With vdW-DF3-opt2, we obtain for a (100) film of ScAu8Ag2 (about 14 Å thick (on the ordered crystal's own axes)) a computed band gap Eg of 0.00 eV. With HISS, we obtain for SnW4S10 (Cm) a computed band gap Eg of 0.21 eV. Calculations on SnHgLa4AgMg (Pmmm) with HISS yield a computed band gap Eg of 0.00 eV. Calculations on a Mg2Sr3Ba3(1 0 0) slab (Immm) (film thickness 8.9 Å) with HISS yield a computed band gap Eg of 0.00 eV. Calculations on an In6Zr5Y(0 0 1) slab (Immm) (film thickness 6.7 Å) with DFT-HSE06 yield a computed band gap Eg of 0.00 eV. Calculations on the (001) surface of Ra2ZrO4 (I4/mmm) (13.8 Å film) with HISS yield a computed band gap Eg of 4.12 eV. With DFT-PBEsol, we obtain for a RhLaSi(0 0 1) slab (P2_13) (film thickness 6.3 Å) a computed band gap Eg of 0.00 eV. Measurements on bulk RhLaSi (cubic, P213) find a band gap of 0 eV (a metal, no gap). Calculations on an In2Cu2Sb(1 0 0) slab (C2/m) (film thickness 12.8 Å) with DFT-HSE06 yield a computed band gap Eg of 0.00 eV.